Relaxed structures from a DFT study of S on P's site at the Ga core of the 30° Shockley partial in GaP (F-43m)

They can include metastable forms and reference structures, such as a clean host or a free molecule. Learned potentials proposed many of the starting structures, and made any amorphous part.

The defect in the dipole's cell (Ga288P287S, net moment 1 μB), relaxed in r2SCAN:
576
Lattice="20.6184 -18.908 0.9328 19.5518 18.908 -0.8187 0 0 15.4207" pbc="T T T"
P 12.016 9.043 -0.346
Ga 27.62 9.845 -0.273
P 16.532 5.894 -0.177
Ga 25.433 6.682 -0.198
P 18.741 9.034 -0.156
P 25.412 9.036 -0.198
Ga 14.26 9.821 -0.225
P 14.287 12.189 -0.199
P 21.07 2.742 -0.068
Ga 16.588 3.535 -0.114
Ga 23.282 3.533 -0.093
P 23.221 5.89 -0.144
Ga 18.761 6.674 -0.144
Ga 20.968 9.819 -0.149
P 20.975 12.179 -0.114
Ga 16.53 12.967 -0.125
Ga 23.197 12.97 -0.14
P 23.232 15.328 -0.066
Ga 14.574 0.382 0.048
Ga 21.176 0.384 0.042
P 16.594 15.33 -0.041
Ga 18.838 16.131 -0.014
P 12.406 -0.421 0.098
Ga 25.828 -2.75 0.228
Ga 12.457 -2.78 0.266
P 28.169 -6.673 0.387
P 30.423 -3.451 0.385
Ga 10.312 -6.009 0.455
Ga 30.408 -5.844 0.48
P 10.31 -3.7 0.461
P 8.072 -6.727 0.578
Ga 5.892 -2.764 0.702
Ga 32.684 -2.705 0.824
P 5.973 -0.396 0.864
Ga 3.81 0.406 0.931
P 39.639 -0.408 1.065
Ga 37.441 0.394 1.121
P 32.861 -0.338 1.227
P 4.064 2.765 1.16
Ga 6.337 3.529 1.229
P 6.388 5.898 1.322
Ga 33.239 3.63 1.43
P 33.19 5.961 1.474
Ga 8.643 6.654 1.495
P 10.974 2.689 1.623
S 30.951 2.917 1.618
Ga 28.744 6.743 1.612
P 28.744 9.082 1.634
Ga 10.895 9.854 1.556
Ga 13.199 3.519 1.727
P 13.159 5.887 1.655
P 26.553 5.908 1.724
Ga 15.395 6.673 1.736
P 15.385 9.038 1.716
Ga 24.297 9.816 1.739
P 17.721 2.746 1.836
P 24.404 2.746 1.838
Ga 19.942 3.529 1.847
Ga 26.601 3.553 1.775
P 19.882 5.887 1.791
Ga 22.103 6.673 1.784
P 22.078 9.03 1.775
Ga 17.621 9.819 1.769
P 17.638 12.182 1.804
P 24.295 12.169 1.772
Ga 19.87 12.97 1.823
P 9.147 -0.591 1.861
P 28.883 -0.386 1.874
Ga 24.531 0.386 1.934
P 19.922 15.331 1.905
Ga 22.153 16.133 1.886
P 15.641 -0.4 2.02
P 22.323 -0.405 1.97
Ga 11.239 0.35 1.994
Ga 17.85 0.389 1.982
P 18.009 -16.144 2.123
Ga 20.239 -15.345 2.092
P 20.233 -3.545 2.103
Ga 15.765 -2.756 2.126
Ga 22.455 -2.763 2.107
P 20.299 -12.984 2.165
Ga 15.873 -12.18 2.22
Ga 22.534 -12.198 2.177
P 15.866 -9.827 2.242
P 22.552 -9.835 2.202
Ga 24.79 -9.055 2.246
Ga 18.09 -9.044 2.202
P 18.066 -6.687 2.184
P 24.781 -6.69 2.219
Ga 20.29 -5.904 2.17
P 13.559 -3.552 2.206
P 26.976 -3.534 2.199
Ga 29.209 -2.718 2.239
Ga 13.608 -5.908 2.257
Ga 27.018 -5.9 2.288
Ga 30.945 0.579 2.298
P 29.281 -9.868 2.39
Ga 11.419 -9.062 2.368
P 11.402 -6.719 2.394
P 31.534 -6.669 2.441
Ga 9.178 -2.847 2.36
Ga 6.956 -5.952 2.522
Ga 33.785 -5.912 2.649
P 6.971 -3.611 2.585
P 33.837 -3.544 2.732
Ga 36.107 -2.783 2.826
Ga 7.239 0.376 2.771
P 2.738 -0.405 2.861
Ga 0.542 0.4 2.917
P 36.337 -0.421 3.03
Ga 34.148 0.349 3.127
P 7.483 2.72 3.163
P 34.23 2.744 3.33
Ga 32.105 6.731 3.434
Ga 9.766 3.439 3.472
P 9.772 5.834 3.457
P 29.864 6.021 3.528
P 12.015 9.041 3.511
Ga 29.832 3.716 3.641
Ga 12.009 6.659 3.557
Ga 14.256 9.825 3.63
Ga 27.63 9.839 3.582
P 14.348 2.736 3.696
P 27.711 2.743 3.69
Ga 16.581 3.526 3.744
P 16.526 5.887 3.679
P 23.226 5.891 3.709
Ga 18.757 6.67 3.712
Ga 25.438 6.688 3.661
P 18.739 9.031 3.699
P 25.415 9.041 3.657
Ga 20.967 9.818 3.707
P 14.278 12.196 3.658
P 20.978 12.179 3.741
Ga 16.522 12.968 3.734
Ga 23.203 12.971 3.715
Ga 27.793 0.357 3.826
P 21.074 2.743 3.783
Ga 23.284 3.533 3.761
P 16.576 15.331 3.824
P 23.249 15.333 3.79
Ga 18.817 16.13 3.844
P 19.002 -0.402 3.902
P 25.6 -0.409 3.901
Ga 14.479 0.382 3.929
Ga 21.206 0.386 3.887
P 21.332 -16.139 4.013
Ga 23.576 -15.345 4.024
P 16.899 -3.549 4.048
Ga 19.111 -2.76 4.021
P 12.251 -0.418 4.022
Ga 16.903 -15.346 4.062
P 16.961 -12.984 4.133
P 23.643 -12.982 4.107
Ga 19.189 -12.195 4.1
P 19.2 -9.834 4.126
Ga 21.43 -9.05 4.126
P 21.412 -6.69 4.106
Ga 16.953 -5.904 4.112
Ga 23.644 -5.912 4.131
P 23.587 -3.552 4.058
Ga 12.436 -2.77 4.133
Ga 25.815 -2.762 4.093
Ga 25.888 -12.205 4.17
P 25.917 -9.835 4.188
Ga 14.761 -9.045 4.182
P 14.738 -6.694 4.167
P 28.172 -6.67 4.242
P 30.441 -3.449 4.239
P 12.547 -9.841 4.264
Ga 28.161 -9.051 4.291
Ga 10.271 -5.912 4.325
Ga 30.413 -5.842 4.332
P 10.231 -3.543 4.342
P 8.065 -6.722 4.433
Ga 5.927 -2.789 4.552
Ga 32.73 -2.743 4.67
P 6.116 -0.421 4.7
Ga 3.902 0.397 4.78
Ga 31.01 0.633 4.772
P 39.579 -0.408 4.934
Ga 37.381 0.395 5.004
P 4.079 2.762 5.011
P 33.056 -0.415 5.076
Ga 6.341 3.537 5.074
P 6.39 5.903 5.172
Ga 33.197 3.625 5.287
P 33.214 5.963 5.337
Ga 8.643 6.658 5.346
P 31.002 2.875 5.448
Ga 10.893 9.856 5.411
P 10.937 2.668 5.496
P 13.148 5.871 5.514
Ga 28.75 6.736 5.497
P 28.746 9.075 5.494
Ga 13.188 3.498 5.59
Ga 26.599 3.548 5.622
P 19.885 5.888 5.645
P 26.554 5.905 5.579
Ga 15.389 6.664 5.59
Ga 22.106 6.671 5.637
P 15.381 9.031 5.568
P 22.078 9.028 5.63
Ga 17.618 9.813 5.623
Ga 24.297 9.811 5.596
P 24.29 12.164 5.631
P 29.059 -0.345 5.725
P 17.73 2.746 5.687
P 24.398 2.745 5.693
Ga 19.95 3.53 5.701
P 17.637 12.176 5.656
Ga 19.868 12.967 5.675
Ga 22.146 16.134 5.732
P 15.683 -0.408 5.825
P 22.302 -0.408 5.838
Ga 17.881 0.39 5.809
Ga 24.501 0.385 5.817
P 19.919 15.328 5.752
Ga 20.222 -15.343 5.947
P 17.988 -16.142 5.978
P 20.292 -12.981 6.021
Ga 22.527 -12.192 6.033
P 18.069 -6.685 6.043
Ga 20.291 -5.904 6.028
P 13.581 -3.571 6.035
P 20.231 -3.546 5.963
Ga 15.782 -2.765 5.968
Ga 22.452 -2.764 5.966
Ga 11.172 0.352 6.013
Ga 15.878 -12.172 6.077
P 15.873 -9.821 6.102
P 22.551 -9.83 6.058
Ga 18.094 -9.041 6.059
Ga 24.79 -9.049 6.104
P 24.786 -6.683 6.074
Ga 13.621 -5.925 6.1
Ga 27.025 -5.889 6.143
P 26.996 -3.52 6.051
Ga 29.235 -2.688 6.09
P 29.28 -9.866 6.244
Ga 11.424 -9.083 6.199
P 11.416 -6.744 6.196
P 31.53 -6.668 6.299
Ga 6.954 -5.97 6.384
Ga 9.162 -2.893 6.372
Ga 33.781 -5.914 6.516
P 6.951 -3.626 6.465
P 33.826 -3.548 6.614
Ga 36.088 -2.77 6.694
P 2.736 -0.402 6.674
Ga 0.543 0.403 6.739
Ga 7.069 0.4 6.712
P 36.264 -0.404 6.926
P 7.456 2.733 7.022
P 9.152 -0.6 7.057
Ga 34.06 0.419 7.053
P 34.237 2.785 7.196
Ga 9.756 3.456 7.343
P 9.764 5.843 7.314
Ga 32.094 6.729 7.285
Ga 29.882 3.604 7.408
P 29.876 5.955 7.39
Ga 12.007 6.661 7.413
P 12.014 9.042 7.364
Ga 27.623 9.829 7.438
P 14.374 2.739 7.548
P 27.707 2.772 7.546
P 16.533 5.895 7.533
Ga 25.438 6.676 7.518
P 25.413 9.03 7.512
Ga 14.258 9.819 7.485
P 14.284 12.187 7.512
Ga 27.873 0.419 7.623
P 21.073 2.742 7.641
Ga 16.597 3.537 7.596
Ga 23.286 3.532 7.619
P 23.223 5.888 7.566
Ga 18.763 6.674 7.566
P 18.739 9.033 7.554
Ga 20.966 9.816 7.562
P 20.969 12.175 7.597
Ga 16.527 12.966 7.586
Ga 23.191 12.961 7.571
P 23.211 15.319 7.645
P 25.664 -0.395 7.729
P 16.588 15.328 7.67
Ga 18.829 16.13 7.697
P 12.471 -0.447 7.822
P 18.978 -0.401 7.766
Ga 14.627 0.392 7.751
Ga 21.185 0.384 7.752
P 21.33 -16.138 7.86
Ga 16.906 -15.341 7.93
Ga 23.575 -15.343 7.872
P 16.892 -3.546 7.907
P 23.596 -3.544 7.911
Ga 19.105 -2.758 7.878
Ga 25.825 -2.751 7.94
P 16.964 -12.979 7.992
P 23.641 -12.981 7.957
Ga 19.189 -12.192 7.959
Ga 25.888 -12.209 8.025
P 19.204 -9.831 7.983
P 25.915 -9.838 8.043
Ga 14.754 -9.047 8.039
Ga 21.433 -9.047 7.983
P 14.731 -6.694 8.028
P 21.417 -6.687 7.962
Ga 16.948 -5.904 7.97
Ga 23.648 -5.905 7.986
Ga 12.496 -2.812 7.978
P 12.535 -9.832 8.123
Ga 28.159 -9.053 8.146
P 28.168 -6.672 8.098
P 30.426 -3.452 8.099
Ga 10.321 -6.06 8.161
Ga 30.407 -5.842 8.19
P 10.349 -3.748 8.164
P 8.073 -6.741 8.285
Ga 5.867 -2.792 8.41
Ga 32.694 -2.707 8.537
P 5.903 -0.416 8.563
Ga 3.755 0.421 8.652
P 39.623 -0.408 8.778
Ga 37.429 0.396 8.834
P 32.867 -0.357 8.941
P 4.055 2.772 8.872
Ga 6.332 3.535 8.943
P 6.384 5.901 9.034
Ga 33.167 3.608 9.155
P 33.205 5.954 9.191
Ga 8.639 6.659 9.207
P 9.216 -0.607 9.33
P 10.986 2.695 9.327
P 30.956 2.886 9.331
Ga 28.756 6.734 9.327
P 28.747 9.075 9.346
Ga 10.893 9.855 9.267
Ga 13.214 3.525 9.438
P 13.162 5.89 9.365
P 26.559 5.902 9.436
Ga 15.399 6.675 9.446
P 15.385 9.039 9.426
Ga 24.302 9.815 9.45
P 17.73 2.747 9.546
Ga 26.61 3.543 9.491
P 19.887 5.889 9.502
Ga 22.108 6.673 9.494
P 22.081 9.031 9.485
Ga 17.621 9.819 9.48
P 17.636 12.181 9.515
P 24.299 12.17 9.48
Ga 19.868 12.968 9.535
P 28.888 -0.394 9.591
Ga 24.532 0.387 9.647
P 24.406 2.746 9.551
Ga 19.951 3.531 9.558
P 19.915 15.329 9.616
Ga 22.143 16.13 9.6
P 15.671 -0.402 9.723
P 22.324 -0.404 9.683
Ga 11.314 0.367 9.677
Ga 17.873 0.391 9.69
P 18.007 -16.143 9.834
Ga 20.232 -15.343 9.804
P 20.235 -3.544 9.816
Ga 15.784 -2.76 9.835
Ga 22.457 -2.762 9.819
P 20.296 -12.982 9.877
Ga 15.869 -12.177 9.933
Ga 22.529 -12.196 9.889
P 22.55 -9.834 9.914
Ga 18.092 -9.041 9.914
P 18.07 -6.685 9.897
P 24.778 -6.69 9.931
Ga 20.292 -5.902 9.881
P 13.583 -3.567 9.918
P 26.972 -3.538 9.909
Ga 29.203 -2.715 9.949
Ga 30.939 0.625 9.949
P 15.871 -9.824 9.956
Ga 24.787 -9.054 9.959
Ga 13.619 -5.923 9.966
Ga 27.014 -5.902 9.999
Ga 9.199 -2.896 10.019
P 29.278 -9.866 10.1
Ga 11.424 -9.078 10.078
P 11.415 -6.738 10.1
P 31.533 -6.669 10.152
Ga 6.963 -5.958 10.229
P 6.978 -3.609 10.283
Ga 33.785 -5.916 10.361
P 33.838 -3.552 10.445
Ga 7.214 0.379 10.371
Ga 36.104 -2.782 10.539
P 2.712 -0.408 10.576
Ga 0.522 0.403 10.631
P 36.333 -0.421 10.745
Ga 34.145 0.358 10.838
P 7.504 2.705 10.855
P 34.25 2.751 11.036
Ga 32.098 6.732 11.134
Ga 9.788 3.446 11.187
P 9.774 5.838 11.163
P 12.015 9.043 11.22
Ga 29.881 3.697 11.267
P 29.862 6.019 11.254
Ga 12.013 6.662 11.268
Ga 14.257 9.826 11.343
Ga 27.633 9.84 11.292
P 14.359 2.743 11.405
P 27.728 2.755 11.41
P 16.531 5.891 11.389
P 23.23 5.892 11.421
Ga 18.761 6.673 11.422
Ga 25.444 6.687 11.368
P 18.742 9.034 11.409
P 25.419 9.041 11.368
Ga 20.97 9.821 11.416
P 14.278 12.196 11.371
P 20.982 12.181 11.45
Ga 16.522 12.969 11.446
Ga 23.208 12.973 11.425
Ga 27.796 0.37 11.531
P 21.079 2.745 11.497
Ga 16.59 3.53 11.453
Ga 23.291 3.533 11.474
P 16.576 15.331 11.535
P 23.257 15.334 11.494
P 19.002 -0.4 11.62
P 25.603 -0.407 11.612
Ga 14.504 0.389 11.616
Ga 21.207 0.387 11.601
Ga 18.817 16.129 11.558
P 21.328 -16.138 11.725
Ga 23.572 -15.343 11.74
Ga 19.113 -2.757 11.734
P 12.288 -0.42 11.685
Ga 16.906 -15.345 11.778
P 16.965 -12.982 11.844
P 23.641 -12.981 11.819
Ga 19.189 -12.193 11.813
P 19.201 -9.832 11.839
Ga 21.43 -9.048 11.838
P 21.412 -6.688 11.819
Ga 16.954 -5.902 11.825
Ga 23.643 -5.91 11.843
P 23.587 -3.55 11.77
P 16.901 -3.546 11.765
Ga 12.446 -2.775 11.83
Ga 25.814 -2.759 11.802
Ga 25.887 -12.205 11.886
P 25.916 -9.836 11.899
Ga 14.761 -9.043 11.894
P 14.739 -6.692 11.885
P 30.44 -3.449 11.947
P 12.548 -9.839 11.981
Ga 28.161 -9.051 12.003
P 28.171 -6.67 11.952
Ga 10.276 -5.914 12.013
Ga 30.412 -5.84 12.042
P 10.241 -3.545 12.014
P 8.069 -6.719 12.143
Ga 5.936 -2.781 12.259
Ga 32.73 -2.744 12.378
P 6.148 -0.416 12.355
Ga 31.004 0.609 12.431
Ga 3.922 0.394 12.462
P 39.578 -0.409 12.652
Ga 37.381 0.396 12.716
P 4.087 2.758 12.716
P 33.055 -0.419 12.782
Ga 6.355 3.518 12.785
P 6.396 5.891 12.877
Ga 33.192 3.622 12.975
P 33.213 5.963 13.039
P 31.003 2.857 13.145
Ga 8.647 6.655 13.058
Ga 10.894 9.857 13.122
P 10.96 2.689 13.192
P 13.156 5.882 13.223
Ga 28.75 6.745 13.197
P 28.745 9.084 13.212
Ga 13.197 3.512 13.3
Ga 26.61 3.55 13.323
P 26.556 5.908 13.292
Ga 15.394 6.671 13.301
Ga 22.106 6.673 13.346
P 15.385 9.036 13.279
P 22.08 9.03 13.34
Ga 17.622 9.817 13.333
Ga 24.299 9.816 13.305
P 24.295 12.169 13.34
P 29.06 -0.348 13.431
P 17.728 2.747 13.4
P 24.407 2.747 13.411
Ga 19.948 3.53 13.412
P 19.886 5.889 13.356
P 17.642 12.179 13.366
Ga 19.874 12.97 13.386
Ga 22.161 16.136 13.442
P 15.664 -0.401 13.541
Ga 17.866 0.39 13.522
Ga 24.502 0.387 13.525
P 19.93 15.331 13.462
P 22.302 -0.406 13.553
Ga 11.152 0.357 13.614
P 17.994 -16.143 13.693
Ga 20.226 -15.343 13.664
P 20.293 -12.982 13.733
Ga 22.528 -12.193 13.746
Ga 20.29 -5.902 13.74
P 20.23 -3.544 13.677
Ga 15.77 -2.758 13.678
Ga 22.452 -2.762 13.678
Ga 15.877 -12.171 13.784
P 15.872 -9.819 13.814
P 22.552 -9.83 13.769
Ga 18.093 -9.039 13.771
Ga 24.79 -9.05 13.815
P 18.067 -6.682 13.756
P 24.786 -6.684 13.785
Ga 13.613 -5.912 13.811
P 13.567 -3.558 13.753
P 26.993 -3.522 13.76
Ga 29.23 -2.687 13.794
Ga 11.419 -9.063 13.907
P 11.405 -6.72 13.909
Ga 27.024 -5.891 13.853
P 29.281 -9.869 13.954
P 31.53 -6.667 14.009
Ga 9.171 -2.849 14.03
Ga 6.957 -5.953 14.095
Ga 33.78 -5.912 14.228
P 6.964 -3.612 14.17
P 33.824 -3.544 14.326
Ga 36.089 -2.772 14.406
P 2.768 -0.401 14.374
Ga 0.568 0.4 14.445
Ga 7.138 0.386 14.386
P 9.217 -0.581 14.494
P 36.267 -0.405 14.641
Ga 34.062 0.411 14.746
P 7.47 2.727 14.732
P 34.232 2.778 14.889
Ga 9.764 3.445 15.049
Ga 29.864 3.632 15.037
P 9.77 5.838 15.022
Ga 32.098 6.744 14.976
P 29.881 5.968 15.106
Ga 12.009 6.662 15.123
Ga 27.876 0.413 15.315
P 14.366 2.738 15.26
P 27.718 2.77 15.267
P 25.666 -0.393 15.439
P 18.965 -0.4 15.48
P 21.341 -16.14 15.571
Ga 16.912 -15.339 15.641
Ga 23.586 -15.348 15.584
P 16.881 -3.541 15.62
P 23.598 -3.543 15.622
Ga 19.097 -2.757 15.59
P 16.963 -12.979 15.7
P 23.647 -12.985 15.666
Ga 19.191 -12.192 15.669
Ga 25.895 -12.215 15.733
P 19.204 -9.831 15.693
Ga 14.752 -9.038 15.748
Ga 21.433 -9.047 15.694
P 14.723 -6.684 15.74
P 21.418 -6.686 15.672
Ga 16.941 -5.898 15.681
Ga 23.649 -5.905 15.696
P 12.53 -9.818 15.833
P 25.918 -9.842 15.751
Ga 28.161 -9.055 15.856
